DFT results

Formula, Symmetry, System, Theory, Result
Tl5Ag4Te4, I4/m, -, r2SCAN, magnetization M 0.0 Bohr magnetons per atom
Ba2Zn3F10, C2/m, (100) surface, r2SCAN, γ_surf 0.6 J/m2